Simulation summary

In5Ga3O12 in P1
functional: LDA
remark: doubtful: it includes the strain energy of another functional's geometry
energy of mixing from In2O3 and Ga2O3 in the Pbcn structure: 12.83 meV/atom